{"compound": "InAs", "system": "lithium incorporated on the indium sublattice (Li_In), charge state -2", "method": "PBEsol", "Li–As distance to the 4 nearest As neighbors [Å]": 2.49}